Calculated properties

formula	system	theory	remark	result
amorphous SiO2 with 4.1 OH per nm², carrying the product of O-H* + Ru(EtCp)(dmpd) → O-Ru(EtCp)* + Hdmpd	H2 adsorbed, 1.45 nm² cell	ωB97M-V//r2SCAN+rVV10	not checked against measurements; one patch of a glass that a learned potential made; the precursor's own reaction is doubtful; the slab has a lower form	adsorption energy for molecular (undissociated) adsorption, negative if favorable -0.42 eV
low-density a-InGaZnO₄ (ρ = 4.75 g/cm³)	In atom (bonded to 4 O at 2.05 to 2.07 Å), pristine, quenched model 2	r2SCAN	such values missed their lab check, which had only other elements; a learned potential made the glass	¹¹⁵In quadrupole coupling C_Q (eQV_zz/h) 126 MHz; asymmetry parameter of the nuclear quadrupole interaction 0.84
amorphous Al₂O₃ with 7.2 OH per 100 Å² of surface	MoCl5 adsorbed on a full inhibitor layer of dichlorodimethylsilane (bound by SiMe2Cl2 + H* → SiC2H6Cl* + HCl; 3.6 per nm²), less one molecule per cell,, 1.11 nm² periodic slab model	r2SCAN+rVV10	not checked against measurements; one patch of a glass that a learned potential made; the slab has a lower form	adsorption energy for molecular (undissociated) adsorption, negative if favorable -0.64 eV
Cl_O defect in a-In-Ga-O (In/Ga = 1/2)	mean across sites, E_F at CBM, reservoirs ½Cl₂ and ½O₂	HISS	a learned potential made the glass; not checked against measurements; some of its traps are shallow in r2SCAN, and may ionise in a larger cell	formation energy in charge state -1 3.12 eV
pristine (1̄11) facet of m-HfO₂	F atom (in F5W; bonded to W; F-W 1.84 Å) of reacted WF6 (split into F5W (on Hf and O) and F (on Hf)), adsorbed at a surface density of 0.76 × 10¹⁴ per cm²	PBEsol ΔSCF on r2SCAN+rVV10 geometries	not checked against measurements; other products may be lower	F 1s binding energy minus that of F bonded to W in gaseous WF₆ -3.28 eV
(110) surface of molybdenum with a 2×1 superstructure of oxygen in threefold hollows at half-monolayer coverage	Br atom (bonded to Hf, and to 2 Mo of the surface; one of 2 alike) of intact adsorbed HfBr4, adsorbed at a surface density of 0.89 × 10¹⁴ per cm²	r2SCAN+rVV10	partly dissociated, with a bond stretched by over 18%	interatomic distance between bonded Br and Hf atoms 2.96 Å; closest Br–Mo contact distance to the surface 2.73 Å; longest Br–Mo bond length to the surface 2.91 Å; vertical distance above the highest heavy atom of the adsorbate-free surface 1.3 Å
one Pt atom on free-standing graphene with a six-atom hole (one ring) whose 6 rim atoms are replaced by O	at the transition state for passing through	r2SCAN+rVV10	-	energy penalty for distorting the sheet 4.42 eV
Si(100)-2×1:H, with a single H on every dimer atom	(1-ethyl-1,4-cyclohexadiene)(ethylbenzene)ruthenium adsorbed, 1.18 nm² periodic slab model	transition-state theory on rev-vdW-DF2//r2SCAN+rVV10	not checked against measurements	log10(k_des/s⁻¹) for molecular desorption at 150 °C 12.2
a-In–Ga–Zn–O with cation ratio In:Ga:Zn = 3:2:1	O atom (bonded to 1 In, 2 Ga and 1 Zn at 1.89 to 2.24 Å), pristine, quenched model 2	HSE06 on r2SCAN geometries	such values missed their lab check; a learned potential made the glass	¹⁷O quadrupolar coupling constant C_Q -1.96 MHz
gas-phase ligand-exchange reaction MoCl₄ + Si₂H₆ → MoHCl₃ + SiH₃SiH₂Cl	-	transition-state theory with Eckart tunneling on ωB97M-V//ωB97X-D3(BJ)	not checked against measurements	log10 of the high-pressure-limit rate constant (cm³ molecule⁻¹ s⁻¹) at 100 °C -26.9; log10 of the high-pressure-limit rate constant (cm³ molecule⁻¹ s⁻¹) at 200 °C -24.2; log10 of the high-pressure-limit rate constant (cm³ molecule⁻¹ s⁻¹) at 300 °C -22.4; log10 of the high-pressure-limit rate constant (cm³ molecule⁻¹ s⁻¹) at 400 °C -21.1
H-elimination step cyclo[C(CCH₂)CHCH(O)CHCH]* → cyclo[C(CCH)CHCH(O)CHCH]* + H* on an Ru(101̄1) slab	-	harmonic transition-state theory on optB88-vdW//rev-vdW-DF2	the same calculation in rev-vdW-DF2 missed its lab check on barriers	log₁₀ of the forward rate constant k_f (s⁻¹) at 200 °C 9.5; log₁₀ of the forward rate constant k_f (s⁻¹) at 300 °C 10.1; log₁₀ of the forward rate constant k_f (s⁻¹) at 400 °C 10.6; log10 of the reverse reaction rate per site in s⁻¹ at unit coverages and 300 °C 6.8
Al(N(CH3)2)(Me-amd) adsorbed on Al-terminated RuAl(100)	Me-amd: N,N'-dimethylacetamidinate	r2SCAN+rVV10//rev-vdW-DF2	the same calculation in rev-vdW-DF2 missed its lab check	ΔE_form (ref. Al(s), CH₄(g), NH₃(g), H₂(g)) 4.26 eV
bare Rh(111)	O atom (in CO; bonded to C) of the adsorbed product of the step CoCp(CO)2 → Co(C5H5)(CO)* + CO*, coverage 1.01 per nm²	r2SCAN ΔSCF on r2SCAN+rVV10 geometries	its lab check passed, but had no case like this; the product may have lower forms	O 1s binding energy (referenced to the Fermi level, calibrated to one measured line) 530.41 eV
substrate-free HfO₂ film 6 cation layers thick, cut parallel to the (1̄11) plane of the monoclinic P21/c crystal	bare, doped with 1 Al for Hf and 1 interstitial H per 44 Å² cell, dopants in the second cation layer	LDA on r2SCAN+rVV10 geometries	the same calculation in r2SCAN+rVV10 missed its lab check	energy change on moving Al from the slab center to the given site (negative if downhill) -0.234 eV per Al
polar orthorhombic HfO₂ with Ce substituting for 6.25% of the cations	(001) film under -1% biaxial strain, one quasirandom Hf₃₀Ce₂O₆₄ supercell, lowest of the unconstrained polarization-reversal paths found, 32 f.u. reversed	r2SCAN	not checked against measurements	polarization switching barrier 39.3 meV per formula unit
Si0.5Ge0.5(100), with OH on each dimer's Si and H on its Ge, on alternate sides of the row	etch step (*Ge)(*GeH)(*Si)Si(OH) + HCl(g) → (*Ge)(*GeH)(*Si)SiCl + H2O(g) (HCl replacing OH), at the Si that starts bonded to O at 1.66, Si at 2.36, Ge at 2.40 and Ge at 2.47 Å, whose 1.66 Å bond breaks, 1.22 nm² cell	rev-vdW-DF2//r2SCAN+rVV10	r2SCAN+rVV10 missed its lab check on barriers; one random arrangement of the alloy	E_act (adsorbed reactants → TS) 0.72 eV; E_TS (relative to separated reactants) 0.25 eV; reverse barrier from the adsorbed products 0.89 eV
Si₃N₄ in non-crystalline form	one Ne atom, passing through a ring of 5 Si and 5 N at one periodic cell's bottleneck, centred 1.69 Å from the nearest atom of the undisturbed structure, closest contact 2.07 Å between Ne of the gas and N of the glass	PBE0-D3(BJ) on r2SCAN+rVV10 geometries	not checked against measurements; a learned potential made the glass	permeation activation energy E_P (maximum along the most favorable pathway through the glass, measured from the free gas) 4.13 eV; energy barrier for diffusion along the easiest path through the glass (highest point minus lowest-energy site) 3.46 eV
IrCl(CO)₃ adsorbed on the Ir (111) facet	-	detailed balance with unit sticking on optB88-vdW//rev-vdW-DF2	the same calculation in rev-vdW-DF2 missed its lab check on binding energies	log10 of the desorption rate constant in s⁻¹ at 200 °C -15.6; log10 of the desorption rate constant in s⁻¹ at 300 °C -9.7; log10 of the desorption rate constant in s⁻¹ at 400 °C -5.6
gas-phase reaction TiCp2Cl2 + H2 → TiCp2HCl + HCl	-	ωB97M-V//PBE0-D3(BJ)	not checked against measurements	ΔH^‡ at 298 K for one step, referenced to isolated reactants 135.5 kJ/mol; one-step free-energy barrier at T = 298 K and p = 1 bar, measured from the isolated reactants 171 kJ/mol; one-step free-energy barrier at T = 500 K and p = 1 bar, measured from the isolated reactants 196 kJ/mol; one-step free-energy barrier at T = 700 K and p = 1 bar, measured from the isolated reactants 222 kJ/mol
gas-phase reaction [InMe2(OH)]2 → 2 InMe2(OH)	-	r2SCAN-D4//PBE0-D3(BJ)	not checked against measurements	dissociation enthalpy (T = 298 K) 201.0 kJ/mol
CH₃CH₂CH₃* → CH₃CH₂CH₂* + H* on the Si-terminated C54-TiSi₂(111) surface	-	harmonic transition-state theory on optB88-vdW//rev-vdW-DF2	the same calculation in rev-vdW-DF2 missed its lab check on barriers	log₁₀ of the forward rate constant k_f (s⁻¹) at 200 °C -3.1; log₁₀ of the forward rate constant k_f (s⁻¹) at 300 °C -0.5; log₁₀ of the forward rate constant k_f (s⁻¹) at 400 °C 1.3; log10 of the reverse reaction rate per site in s⁻¹ at unit coverages and 300 °C 1.8; base-10 logarithm of the reactive sticking coefficient at 300 °C -12.5
a-In–Ga–Zn–O with cation ratio In:Ga:Zn = 2:1:2	O atom (bonded to 2 In and 2 Zn; 3.76 Å from the defect) at an O vacancy holding one H (charge -1; as H on metal; the missing O was bonded to 1 In, 1 Ga and 2 Zn; nearest metals Ga at 1.5 Å, In at 1.9 Å, Zn at 2.2 Å, In at 3.0 Å and In at 3.6 Å)	HSE06 on r2SCAN geometries	such values missed their lab check; a learned potential made the glass; metals trap two of the electrons, and in HSE06 such forms are almost never as stable as charge +1	¹⁷O quadrupolar coupling constant C_Q -2.05 MHz
isolated system of one neutral manganese atom and one neutral bromine atom	pair energy minus the sum of the isolated-atom energies, lowest state found	scalar-relativistic MP2	not checked against measurements	energy relative to the separated atoms at R = 0.9 Å 178.4 eV; energy relative to the separated atoms at R = 1.1 Å 69.86 eV; energy relative to the separated atoms at R = 1.2 Å 44.95 eV; energy relative to the separated atoms at R = 1.3 Å 28.14 eV; energy relative to the separated atoms at R = 1.4 Å 17.21 eV; energy relative to the separated atoms at R = 1.5 Å 9.998 eV
aqueous [SnF3(OH)(H2O)2]	octahedral, singlet	ωB97M-V/SMD//B3LYP-D4 with no outer waters	-	lowest Sn–F bond order (Wiberg) 0.48; largest WBI among the Sn–F bonds 0.50; Wiberg index W_Sn–OH 0.66; Sn–OH2 Wiberg bond index 0.32
gas-phase EI fragmentation IrOCl + e⁻ → [IrO]⁺ + Cl + 2e⁻	-	ωB97M-V//ωB97X-D3(BJ)	not checked against measurements	thermodynamic threshold energy at 0 K 13.36 eV
Σ5 (210)[001] symmetric tilt grain boundary in CsCl-type NiAl	-	PBEsol	not checked against measurements	W_sep (work of separation) 3.47 J m-2
hydrogenated a-SiCN containing 39 atom % H (Si₃₆N₂₂C₂₈H₅₄ supercell)	reaction Si-H + H2O → Si-OH + H2 of one molecule with one Si-H bond, at one 1.5 Å bond picked as typical, with the attacked Si bonded to 1 H, 1 N and 2 C, and the leaving H to 1 Si, in the product	r2SCAN+rVV10	the glass is a bond-switching model	q_Bader(attacked Si) 2.93 e; Bader charge on the O atom of the molecule -1.44 e
anatase TiO2 with 2 Nd for Ti and 1 O vacancy in 12 formula units	lowest arrangement found, stress-free	r2SCAN+rVV10	this method missed its lab check; the rutile cell is partly reconstructed; the rutile cell can't hold a distortion that may lower it; the anatase cell is partly reconstructed; these methods wrongly put other TiO2 phases below rutile	energy relative to rutile -42.1 meV per formula unit
amorphous In-Zn oxide (In:Zn = 1:3)	In atom (neighbours O at 2.06, 2.20, 2.20, 2.22 and 2.24 Å; nearest metal Zn at 3.39 Å; 5.4 Å from the defect) at an O vacancy (charge +1; the missing O was bonded to 1 In and 3 Zn; nearest metals In at 1.9 Å, Zn at 2.2 Å, Zn at 2.5 Å, Zn at 2.5 Å and In at 3.3 Å)	HSE06 on r2SCAN geometries	a learned potential made the glass; it may ionize in a larger cell; this form is never the stable one in HSE06	s-projected atomic spin population (PAW sphere) 0.003 electrons; p-projected spin density integrated over the atomic PAW sphere 0.000 electrons; n_d↑ − n_d↓ in the atom's PAW sphere 0.000 electrons
splitting of Zn(OH)(H₂O)₂-OZn(OH)(H₂O)₂ at the Zn-O linkage by aqueous NH₃ etchant (cluster model for IGZO, ITO and other In, Ga, Zn or Sn oxides)	3 extra explicit H2O, [etchant] = 1 M, incoming ligand coordinates to the metal first	ωB97M-V/SMD//B3LYP-D4	this method missed its lab check; includes the metal's uptake of water; the metal may hold too few waters; forms with a further bridge, which can be much lower, were left out	E_elec(RC) rel. to isolated reactants -82.5 kJ/mol; electronic energy of the first transition state (Zn-N bond formation) relative to the separated reactants -56.8 kJ/mol; ΔE_el of the intermediate vs. separated reactants (scissile bond intact, new non-aqua ligand on the metal) -115.8 kJ/mol; electronic energy of the second transition state (Zn–O bond breaking) with respect to the isolated reactants -71.2 kJ/mol; relative electronic energy of the product complex (separated reactants set to zero) -90.6 kJ/mol
unsupported (011) nanosheet comprising 8 cationic layers of orthorhombic Pca21-ZrO₂	polar c axis, 1 O²⁻ moved from the negative face to the positive face per 1×2 surface supercell of 76 Å²	r2SCAN+rVV10	not checked against measurements; rough, as the bare film leaves this phase	energy of the modified slab minus that of the bare slab, per pair of charges added to the faces 2.041 eV
a-In–Ga–Zn–O with cation ratio In:Ga:Zn = 1:1:4	O atom (bonded to 1 In and 3 Zn; 2.99 Å from the defect) at an O vacancy holding one H (charge -1; as H on metal; the missing O was bonded to 1 In, 1 Ga and 1 Zn; nearest metals Ga at 2.0 Å, In at 2.1 Å, Zn at 2.4 Å, In at 3.2 Å and Zn at 3.5 Å)	r2SCAN	such values missed their lab check; a learned potential made the glass; it may ionize in a larger cell; metals trap two of the electrons, and in HSE06 such forms are almost never as stable as charge +1	¹⁷O quadrupolar coupling constant C_Q -2.80 MHz; asymmetry parameter of the nuclear quadrupole interaction 0.75